Q: What does r2SCAN give for Ca4MgIr in No. 15?
A: The Re ε_r at 633 nm wavelength is -7.7 and the imaginary part of the relative permittivity at 633 nm is 7.8.

Q: What does r2SCAN+rVV10 give for Tl3PaV2Te6 in No. 12?
A: The energy above the ground-state hull is 0.0 meV atom⁻¹, the E_coh is 3.87 eV atom⁻¹, the calculated density is 7.74 g/cm^3 and the heat of formation with spin-orbit effects included is -0.612 eV atom⁻¹.

Task: estimate the r2SCAN result for YMg4Cu2 in Cmmm.
Answer: bandwidth of hyperbolic dispersion 0.00 eV and mean imaginary part of the interband dielectric function from 800 to 2500 nm 30

Task: estimate the r2SCAN result for Yb2RhIrO6 in No. 12.
Answer: Fermi-level DOS including spin-orbit effects 0.82 per eV per atom

Task: estimate the r2SCAN result for Au2AgAl in No. 123.
Answer: ⟨V_Bader⟩(Au) 22.1 Å^3, ⟨V_Bader⟩(Ag) 16.5 Å^3 and ⟨V_Bader⟩(Al) 5.9 Å^3

Q: What does r2SCAN+rVV10 shifted to the HSE06 gap give for SrSnSe2 in R-3m?
A: The computed absorption onset relative to the band gap is 0.44 eV, the energy at which direct absorption first reaches 10 per micrometre is 2.78 eV, the optical absorption coefficient for vertical transitions at a wavelength of 589 nm is 1.3 per μm and the limiting efficiency of a 0.5-micrometre-thick solar cell based on the direct absorption spectrum is 20.1 %.

Q: What does r2SCAN give for Ca3Ag5 in No. 189?
A: The V/N is 23.9 Å³/atom.

Task: estimate the r2SCAN+U result for Pb2CuPuO8 in C2/m.
Answer: mean Bader effective charge Q_B of Pb 2.14 e, mean Bader effective charge Q_B of Cu 1.26 e, mean Bader effective charge Q_B of Pu 2.73 e and mean Bader effective charge Q_B of O -1.03 e

Q: What does r2SCAN give for AgGaCr2O8 in No. 147?
A: The energy offset between the first and second valence bands is 0.00 eV.

Q: What does r2SCAN give for Ti2NbSi6 in No. 21?
A: The E_f is -0.53 eV atom⁻¹.

Q: What does r2SCAN+U give for Sr3CoTa2O9 in No. 164?
A: The E_f is -3.14 eV atom⁻¹.

Q: What does r2SCAN give for HfCoPdGa in No. 216?
A: The ⟨V_Bader⟩(Hf) is 12.9 Å^3, the ⟨V_Bader⟩(Co) is 14.5 Å^3, the ⟨V_Bader⟩(Pd) is 18.8 Å^3 and the ⟨V_Bader⟩(Ga) is 14.4 Å^3.

Q: What does r2SCAN give for TlPbVO5 in No. 15?
A: The 6p-projected electron count per Pb site in the occupied bands is 0.8, the centroid of the occupied Pb 6p PDOS (E_VBM = 0) is -2.77 eV, the 3d-projected electron count per V site in the occupied bands is 2.9, the centroid of the occupied V 3d PDOS (E_VBM = 0) is -2.97 eV, the 2p-projected electron count per O site in the occupied bands is 4.8 and the centroid of the occupied O 2p PDOS (E_VBM = 0) is -2.04 eV.

Q: What does r2SCAN give for Ca2Pt5Au5 in No. 47?
A: The 3d-projected local density of states at the Fermi level per eV per calcium atom is 0.077, the 5d-projected local density of states at the Fermi level per eV per platinum atom is 0.55 and the 5d-projected local density of states at the Fermi level per eV per gold atom is 0.11.

Q: What does r2SCAN give for Zr8Co2Rh in No. 12?
A: The electric field gradient V_zz at Co is 5.41 ×10²¹ V/m², the EFG asymmetry parameter η at the Co site is 0.60, the modulus of the cobalt nuclear quadrupole coupling e²Qq/h is 55.0 MHz, the position of the highest-frequency peak in the cobalt NQR spectrum is 11.3 MHz, the electric field gradient V_zz at Rh is -3.96 ×10²¹ V/m² and the EFG asymmetry parameter η at the Rh site is 0.13.

Q: What does r2SCAN give for Pd5Sb2 in No. 185?
A: The ħω_p (intraband, unscreened) is 2.12 eV, the lowest-energy plasmon is 13.02 eV, the quasi-static Q_LSPR (−ε_1/ε_2) at 633 nm is 0.33, the opaque-surface solar absorptance α_sol is 39 %, the VLT (10 nm film) is 30 % and the bandwidth of hyperbolic dispersion is 0.00 eV.